According to transition-state theory on optB88-vdW//r2SCAN+rVV10, the reaction O-H* + Ru(acac)2(CO)2 → O-Ru(acac)(CO)2* + Hacac (Ru(acac)2(CO)2 = bis(acetylacetonato)dicarbonylruthenium) at a full inhibitor layer of bis(dimethylamino)dimethylsilane (bound by SiMe2(NMe2)2 + H* → SiC4H12N* + C2H7N; 2.1 per nm²) on amorphous SiO2 with 4.1 OH per nm² (1.45 nm² cell, gas at 10 Pa) (remark: not checked against measurements; from a constrained structure, not a true saddle; one patch of a glass that a learned potential made; the slab has a lower form; the top may be a constrained point on the way into the layer; with estimated vibrations) has a log10 of the net rate per site in s⁻¹, ignoring competing reactions (150 °C) of -15.1, a log10 of the net rate per site in s⁻¹, ignoring competing reactions (250 °C) of -12.9 and a log10 of the net rate per site in s⁻¹, ignoring competing reactions (350 °C) of -11.5. At the transition-state theory on optB88-vdW//r2SCAN+rVV10 level, the reaction NiCp2 → Ni(C5H5)* + C5H5* (NiCp2 = bis(cyclopentadienyl)nickel) at a full inhibitor layer of (dimethylamino)trimethylsilane (bound by SiMe3(NMe2) → SiC5H14N* + ½ H2; 1.9 per nm²) on bare Ru(0001) (1.57 nm² cell, gas at 10 Pa) (remark: not checked against measurements; from a constrained structure, not a true saddle; the inhibitors move aside, over an unknown barrier; the top may be a constrained point on the way into the layer; with estimated vibrations) shows a log10 of the rate constant of the reaction from the adsorbed state in s⁻¹ (250 °C) of 4.6. At the transition-state theory on optB88-vdW//r2SCAN+rVV10 level, the reaction O-H* + HfCl4 → O-HfCl3* + HCl at a full inhibitor layer of butanethiol (bound by BuSH + NH2* → C4H9S* + NH3; 3.8 per nm²) on aminated m-HfO2(001) (3.8 μ-NH2 and 3.8 μ-OH per nm²) (1.06 nm² supercell, gas pressure 10 Pa) (remark: not checked against measurements; from a constrained structure, not a true saddle; other bonds change too; the slab has a lower form; the top is only an upper limit; the top may be a constrained point on the way into the layer; with estimated vibrations) shows a log10 of the net rate per site in s⁻¹, ignoring competing reactions (150 °C) of -3.9, a log10 of the net rate per site in s⁻¹, ignoring competing reactions (250 °C) of -3.4 and a log10 of the net rate per site in s⁻¹, ignoring competing reactions (350 °C) of -2.9. At the r2SCAN+rVV10 level, the reaction LaCp3 → C15H14La* + H* (by C-H scission, with the H going to the surface's N; LaCp3 = tris(cyclopentadienyl)lanthanum) on bare (100) face of TiN (1.16 nm² supercell) (remark: this method missed its lab check on barriers) shows an activation barrier (from the adsorbed state) of 0.80 eV and a transition-state energy (relative to the separated reactants) of -0.50 eV. At the transition-state theory on optB88-vdW//r2SCAN+rVV10 level, the reaction [C2H5O]* + MoF6 → F* + [C2H5O]MoF5* at a full inhibitor layer of ethanol (bound by EtOH → C2H5O* + ½ H2; 6.7 per nm²), less one molecule per cell, on bare (110) face of tungsten (1.48 nm² supercell, gas pressure 10 Pa) (remark: not checked against measurements; each molecule is taken to wait as the bound ion; from a constrained structure, not a true saddle; other bonds change too; the adsorbed precursor is ionized, so this holds only at about one per cell; the reference layer relaxed to a lower form; the top is only an upper limit; the top may be a constrained point on the way into the layer; with estimated vibrations) shows a log10 of the net rate per site in s⁻¹, ignoring competing reactions (250 °C) of 1.9, a log10 of the net rate per site in s⁻¹, ignoring competing reactions (400 °C) of 3.7 and a log10 of the net rate per site in s⁻¹, ignoring competing reactions (550 °C) of 2.2. According to transition-state theory on r2SCAN+rVV10, HfCl4 adsorbed on a full inhibitor layer of FC6H4NH2 (bound by FC6H4NH2 → C6H5NF* + ½ H2; 5.4 per nm²), less one molecule per cell, on bare Cu(111) (1.48 nm² cell, gas at 10 Pa) (remark: not checked against measurements; with estimated vibrations) has a log10 of the equilibrium fractional coverage by the intact molecule, ignoring reactions (250 °C) of -8.7.